polar orthorhombic (Pca21) HfO2 with Ga on 18.8% of the cation sites and compensating vacancies on 4.69% of the O sites, stress-free, one quasi-random Hf26Ga6O61 cell
functional: HSE
remark: not checked against measurements
BH: 162 GPa
shear modulus G (VRH): 82 GPa

polar orthorhombic ZrO₂ (space group 29) with a cation-site Sn fraction of 18.8%, stress-free, one quasi-random Zr26Sn6O64 cell
functional: r²SCAN
remark: not checked against measurements; uncertain, as one strain is very soft
BH: 134 GPa
shear modulus G (VRH): 86 GPa

Pca2₁ ZrO₂ with Gd on 6.25% and Nb on 6.25% of the cation sites, stress-free, one quasi-random Zr28Gd2Nb2O64 cell
functional: r²SCAN
remark: not checked against measurements
BH: 193 GPa
shear modulus G (VRH): 101 GPa

polar orthorhombic (Pca21) ZrO2 with Si on 6.25% of the cation sites and uncompensated vacancies on 1.56% of the O sites, stress-free, one quasi-random Zr30Si2O63 cell
functional: HSE
remark: not checked against measurements
BH: 182 GPa
shear modulus G (VRH): 83 GPa

polar orthorhombic (Pca21) Hf0.5Zr0.5O2 with Dy on 12.5% of the cation sites and compensating vacancies on 3.12% of the O sites, stress-free, one quasi-random Hf14Zr14Dy4O62 cell
functional: GGA-PBEsol
remark: not checked against measurements
BH: 202 GPa
shear modulus G (VRH): 85 GPa

tetragonal (P42/nmc) HfO₂ co-doped with Y on 6.25% and Sc on 6.25% of the cation sites, with compensating vacancies on 3.12% of the O sites, stress-free, one quasi-random Hf28Y2Sc2O62 cell
functional: r2SCAN+rVV10
remark: not checked against measurements; the tetragonal cell is distorted, and is tetragonal only on average
BH: 219 GPa
shear modulus G (VRH): 85 GPa

Pca2₁ Hf₀.₅Zr₀.₅O₂ with 18.8% Eu on cation sites, compensated by vacancies on 4.69% of O sites, stress-free, one quasi-random Hf13Zr13Eu6O61 cell
functional: r²SCAN
remark: not checked against measurements; the polar phase is strongly distorted; a more distorted form of the stress-free polar phase is lower
BH: 193 GPa
shear modulus G (VRH): 81 GPa

o-Hf₀.₇₅Zr₀.₂₅O₂ (Pca2₁, polar) with 6.25% of O sites vacant and uncompensated, stress-free, one quasi-random Hf24Zr8O60 cell
functional: GGA-PBEsol
remark: not checked against measurements
BH: 202 GPa
shear modulus G (VRH): 103 GPa

polar orthorhombic (Pca21) Hf₀.₅Zr₀.₅O₂, stress-free, one quasi-random Hf16Zr16O64 cell
functional: LDA
remark: not checked against measurements
BH: 232 GPa
shear modulus G (VRH): 116 GPa

Pca2₁ HfO₂ with Si on 6.25% and Ce on 6.25% of the cation sites, stress-free, one quasi-random Hf28Si2Ce2O64 cell
functional: GGA-PBEsol
remark: not checked against measurements
BH: 176 GPa
shear modulus G (VRH): 84 GPa

polar orthorhombic Hf₀.₅Zr₀.₅O₂ whose cation sites are 12.5% Y and 6.25% Ce, with 3.12% of the O sites vacant to compensate, stress-free, one quasi-random Hf13Zr13Y4Ce2O62 cell
functional: r²SCAN
remark: not checked against measurements; the polar phase is strongly distorted; a more distorted form of the stress-free polar phase is lower
BH: 204 GPa
shear modulus G (VRH): 87 GPa

HfO₂:(Sc,F) in the polar Pca2₁ phase, 6.25% cation-site Sc and 3.12% anion-site F, stress-free, one quasi-random Hf30Sc2O62F2 cell
functional: HSE
remark: not checked against measurements
BH: 215 GPa
shear modulus G (VRH): 116 GPa

Pca2₁ Hf₀.₅Zr₀.₅O₂ with 3.12% Sr on cation sites, compensated by vacancies on 1.56% of O sites, stress-free, one quasi-random Zr16Hf15SrO63 cell
functional: r2SCAN+rVV10
remark: not checked against measurements
BH: 209 GPa
shear modulus G (VRH): 107 GPa

Pca2₁ ZrO₂ with 12.5% Dy on cation sites, compensated by vacancies on 3.12% of O sites, stress-free, one quasi-random Zr28Dy4O62 cell
functional: r2SCAN+rVV10
remark: not checked against measurements; a more distorted form of the stress-free polar phase is lower
BH: 207 GPa
shear modulus G (VRH): 90 GPa

polar orthorhombic (Pca21) ZrO2 with N on 6.25% of the anion sites and compensating vacancies on 3.12% of the O sites, stress-free, Zr32O58N4 cell
functional: HSE
remark: not checked against measurements; the polar phase is strongly distorted; a more distorted form of the stress-free polar phase is lower
BH: 214 GPa
shear modulus G (VRH): 98 GPa

Pca2₁ ZrO₂ with Lu on 3.12% and Nb on 3.12% of the cation sites, stress-free, one quasi-random Zr30LuNbO64 cell
functional: r²SCAN
remark: not checked against measurements
BH: 200 GPa
shear modulus G (VRH): 105 GPa

Pca2₁ Hf₀.₅Zr₀.₅O₂ with Ga on 3.12% and Ta on 3.12% of the cation sites, stress-free, one quasi-random Hf15Zr15GaTaO64 cell
functional: r2SCAN+rVV10
remark: not checked against measurements
BH: 210 GPa
shear modulus G (VRH): 111 GPa

polar orthorhombic (Pca21) HfO2 with La on 18.8% of the cation sites and compensating vacancies on 4.69% of the O sites, stress-free, one quasi-random Hf26La6O61 cell
functional: HSE
remark: not checked against measurements; the polar phase is strongly distorted
BH: 182 GPa
shear modulus G (VRH): 84 GPa

polar orthorhombic (Pca2_1) Hf₀.₅Zr₀.₅O₂, Sc on 6.25% of cation sites, compensating O vacancies on 1.56% of O sites, uncompensated O vacancies on 1.56% of O sites, stress-free, one quasi-random Hf15Zr15Sc2O62 cell
functional: r²SCAN
remark: not checked against measurements
BH: 206 GPa
shear modulus G (VRH): 103 GPa

polar orthorhombic (Pca21) HfO2 with Al on 6.25% of the cation sites and F on 3.12% of the anion sites, stress-free, one quasi-random Hf30Al2O62F2 cell
functional: GGA-PBEsol
remark: not checked against measurements
BH: 201 GPa
shear modulus G (VRH): 93 GPa

polar orthorhombic HfO₂ (space group 29) with a cation-site Ti fraction of 6.25%, stress-free, one quasi-random Hf30Ti2O64 cell
functional: LDA
remark: not checked against measurements
BH: 231 GPa
shear modulus G (VRH): 118 GPa

Pca2₁ HfO₂ with 6.25% Sr on cation sites, compensated by vacancies on 3.12% of O sites, stress-free, one quasi-random Hf30Sr2O62 cell
functional: r²SCAN
remark: not checked against measurements
BH: 197 GPa
shear modulus G (VRH): 101 GPa

polar orthorhombic (Pca21) ZrO2 with N on 3.12% of the anion sites and H on 3.12% of the anion sites, stress-free, Zr32O60N2H2 cell
functional: r²SCAN
remark: not checked against measurements
BH: 208 GPa
shear modulus G (VRH): 103 GPa

polar orthorhombic (Pca21) ZrO2 with Ce on 12.5% of the cation sites, with the dopants filling adjacent cation planes in turn, normal to the polar phase's c axis, stress-free, Zr28Ce4O64 cell
functional: HSE
remark: not checked against measurements
BH: 203 GPa
shear modulus G (VRH): 98 GPa